First-principles data

According to DFT (LDA), a (110)-oriented gamma-CuTi-type AgTi surface (6.1 Å film) has a surface energy of 1.98 J/m^2.

According to r2SCAN+rVV10, a neutral Se interstitial in TaMoSe3Te (P3m1) (24-atom cell, from the pure elements) (remark: doubtful: it includes the strain energy of another functional's geometry) has a formation enthalpy of 1.88 eV.

At the PET-OMat-S (machine-learned potential) level, Rh5Ru (C2/m, monoclinic) shows an E_form of 0.01 eV atom⁻¹.

According to DFT-PBE, a neutral manganese-site vacancy (VMn) in L12 Ni3Mn (Pm-3m, cubic) (32-atom cell) has an average displacement of first-nearest-neighbor atoms away from the defect site of -0.042 Å and a largest atomic shift in the host crystal of 0.042 Å.

According to DFT-PBEsol, Zn3Mg3TeSe5 (P31m, trigonal) has a bulk elastic modulus of 53 GPa.

At the DFT-PBEsol level, a neutral chlorine-site vacancy (VCl) (site 2 of 2) in Ni2RbCsCl6 (P-6m2, hexagonal) (30-atom cell) shows a net spin magnetisation per cell of 11 Bohr magnetons and a largest atomic spin magnetic moment of 1.430 Bohr magnetons.

At the DFT-PBEsol level, Zn2HgS2Se (Imm2, orthorhombic) (remark: without LO-TO splitting) shows a maximum zone-center phonon frequency (no LO-TO splitting) of 314 1/cm.

At the DFT-PBE level, the (11-20) surface of TiCu (P-6m2) (4.1 Å film) shows a surface energy of 1.52 J/m^2.

At the SCAN level, Al substituting for Si in α-quartz SiO2 (P3221) (1 in 9) shows a net spin magnetisation per cell of 1 Bohr magnetons and a largest atomic spin magnetic moment of 0.220 Bohr magnetons.

At the DFT-PBEsol level, a neutral cadmium-site vacancy (VCd) in PtCdF6 (R-3, rhombohedral) (32-atom cell) shows a net spin magnetisation per cell of 2 Bohr magnetons and a largest atomic spin magnetic moment of 0.226 Bohr magnetons.

At the DFT (r2SCAN) level, a (100)-oriented rutile germanium(IV) oxide surface (P42/mnm, tetragonal) (6.7 Å film) shows an E_vac − E_VBM of 8.88 eV.

According to PBE+D3(BJ), a (10-10)-oriented wurtzite cadmium monosulfide surface (P63mc, hexagonal) (7.1 Å film) has a calculated E_g^dir of 1.651 eV. As measured, bulk CdS (P63mc) has a band gap of 2.4 eV (295 K).